When ThWB4 [No. 65] is calculated with DFT-r2SCAN, the formation energy is -0.56 eV per atom.
We ran r²SCAN+U on Fe5O(PO4)3 [No. 11] and found that its formation energy is -2.08 eV per atom.
We ran DFT-r2SCAN on Hf4Cd2O [No. 12] and found that its formation energy is -0.78 eV per atom.
We ran DFT-r2SCAN on Zr4N5 [No. 12] and found that its formation energy is -1.84 eV per atom.